Within r2SCAN, Mn4Ir6P (space group I4/mmm, #139) is found to have a mass density of 15.29 g/cc, an E_coh of 5.78 eV/atom and a Fermi-level density of states of 0.493 per eV per atom.
UPdP (space group P63/mmc) was studied in PBE, where its maximum magnetic moment on an individual atom equals 2.38 μB, its magnetisation μ0M equals 0.61 T, its magnitude of the spin polarization at the Fermi level equals 95 % and its energy change from FM to the most stable non-FM ordering equals 37 meV per magnetic atom.